{"formula": "Hf3Pd2Cu", "sg": "P4/mmm", "xc": "r²SCAN", "density of states at the Fermi energy [per eV per atom]": 0.89}
{"formula": "TiTaAlC", "sg": "P-6m2", "xc": "r²SCAN", "shortest Ti–C bond length [Å]": 2.10, "shortest Ta–C bond length [Å]": 2.18, "shortest Ta–Al bond length [Å]": 2.85, "shortest Ti–Al bond length [Å]": 2.86}